DFT results

[rVV10] NaTl-type CdLi: atomic volume = 19.3 Å3/atom
[PET-MAD-S 1.6 (machine-learned potential)] SnSiO4 in P21/c: atomic volume = 9.8 Å3/atom
[LDA] InBBi2 in R3m: atomic volume = 25.9 Å3/atom
[PBEsol] Ti2MgCaO6 in Imm2: atomic volume = 10.6 Å3/atom